Simulation summary

amorphous InGaZnO4 of low density (4.75 g/cm³), O atom (bonded to 2 In and 2 Zn; 2.76 Å from the defect) at an O vacancy holding two H (charge 0; as two H on metals; the missing O was bonded to 1 In and 3 Zn; nearest metals Zn at 1.9 Å, In at 2.0 Å, Zn at 2.1 Å, Zn at 2.9 Å and Zn at 3.1 Å) by r2SCAN (remark: not checked against measurements; a learned potential made the glass; with the core hole its sign may differ) => initial-state ΔBE(O 1s) vs. the O mean in the defect-free film 0.14 eV, initial-state contribution to the O 1s binding energy shift, referenced to the same atom with no defect present 0.03 eV
NbP in I41md, freestanding 0.78-nm-diameter nanowire oriented along the [100] direction, wire stoichiometry Nb5P5, 10 atoms in the 1D unit cell by RPBE on rescaled r2SCAN geometries (remark: this method missed its lab check on elements' work functions) => Φ 4.08 eV
amorphous gallium-zinc oxide (2:1 Ga:Zn), O atom (bonded to 2 Ga and 1 Zn; 2.75 Å from the defect) at an O vacancy holding two H (charge +2; as one H on metal and a hydroxyl; the missing O was bonded to 3 Ga; nearest metals Ga at 1.6 Å, Ga at 2.0 Å, Ga at 2.3 Å, Zn at 3.1 Å and Ga at 3.2 Å) by HSE06 on r2SCAN geometries (remark: such values missed their lab check; a learned potential made the glass) => ¹⁷O quadrupolar coupling constant C_Q 4.57 MHz
abstraction reaction Ga(CH3)3 + OH → Ga(CH2)(CH3)2 + H2O in the gas phase by CCSD(T)//ωB97X-D3(BJ) => enthalpy change of the reaction at 298 K -81.1 kJ mol⁻¹